{"compound": "orthorhombic La5As4Te", "space_group": "#71", "method": "r2SCAN+rVV10", "electric field gradient Vzz at Te [×10²¹ V/m²]": -5.55, "Te quadrupolar asymmetry parameter ηQ": 0.07}
{"compound": "triclinic C14H28N2O4", "space_group": "#2", "method": "r2SCAN+rVV10", "mean C Bader volume [Å³]": 9.0, "mean H Bader volume [Å³]": 5.7, "mean O Bader volume [Å³]": 16.9, "mean N Bader volume [Å³]": 13.1}
{"compound": "CdBeSe2", "space_group": "Cm", "method": "r2SCAN meta-GGA", "C46 [GPa]": 7.3}
{"compound": "orthorhombic CuMnSnSe4 (copper manganese tin selenide)", "space_group": "#74", "method": "r2SCAN meta-GGA", "shear modulus [GPa]": 25.2, "elastic modulus (E) [GPa]": 67.1, "Poisson's ratio σ": 0.33, "density ρ [g/cm³]": 5.83, "bulk modulus (K) [GPa]": 67.1, "AU": 1.3}
{"compound": "triclinic KBrCl3", "space_group": "#1", "method": "r2SCAN with spin–orbit coupling", "valence-band spin splitting Δv [meV]": 13, "spin-splitting parameter α of the valence band [eV Å]": 0.10, "conduction band spin-splitting energy [meV]": 12, "SOC-induced spin-splitting parameter α (conduction band) [eV Å]": 0.12}
{"compound": "monoclinic K2Co(C2O4)2·6H2O", "space_group": "#14", "method": "r2SCAN+U+rVV10", "Co quadrupolar coupling magnitude [MHz]": 113, "highest-frequency Co NQR line [MHz]": 23.3}
{"compound": "triclinic MgTi2O4 (magnesium titanium oxide)", "space_group": "#1", "method": "r2SCAN+U", "minimum titanium–oxygen bond distance d_min [angstrom]": 1.95, "minimum magnesium–oxygen bond distance d_min [angstrom]": 1.97}
{"compound": "trigonal Hf3TiP4 (hafnium titanium phosphide)", "space_group": "#156", "method": "r2SCAN meta-GGA", "L* value": 76, "CIELAB a* (+ red, − green)": 0.00, "CIE b*": 8, "CIELAB chroma C*": 8}
{"compound": "cubic intermetallic CaNi4Sn12", "space_group": "#204", "method": "r2SCAN meta-GGA", "shear modulus [GPa]": 21.6, "elastic modulus (E) [GPa]": 59.3, "Poisson's ratio σ": 0.37, "density ρ [g/cm³]": 7.29, "bulk modulus (K) [GPa]": 76.3, "AU": 2.1}
{"compound": "monoclinic Pd2GeSb", "space_group": "#14", "system": "121Sb Mössbauer spectrum", "method": "r2SCAN meta-GGA", "δIS (Sb, rel. to InSb) [mm/s]": -0.97, "quadrupolar coupling constant at the Sb nucleus [mm/s]": 2.76, "electric field gradient Vzz at Sb [×10²¹ V/m²]": 6.29, "Sb quadrupolar asymmetry parameter ηQ": 1}
{"compound": "orthorhombic intermetallic ZrCo5Zn7", "space_group": "#44", "method": "r2SCAN meta-GGA", "occupation n_4d per Zr atom": 3.5, "mean energy of the filled zirconium 4d states measured from the Fermi level [eV]": -2.31, "occupation n_3d per Co atom": 7.9, "mean energy of the filled cobalt 3d states measured from the Fermi level [eV]": -2.54, "occupation n_3d per Zn atom": 10, "mean energy of the filled zinc 3d states measured from the Fermi level [eV]": -7.54}
{"compound": "cubic PtIn8O8 (platinum indium oxide)", "space_group": "#225", "method": "r2SCAN meta-GGA", "occupation n_5d per Pt atom": 8.9, "platinum 5d band centre (filled states only, valence band top at zero) [eV]": -2.41, "occupation n_5s per In atom": 0.8, "indium 5s band centre (filled states only, valence band top at zero) [eV]": -4.48, "occupation n_5p per In atom": 1.0, "indium 5p band centre (filled states only, valence band top at zero) [eV]": -3.03}